At the HSE06, with r²SCAN's spin-orbit correction level, chalcopyrite CdSiAs2 (I-42d) (light: sun, lifetime: 1, gap: HSE06, bands: semilocal) shows a computed band gap in the cell of 1.39 eV. Experiment gives it a band gap of 1.6 eV.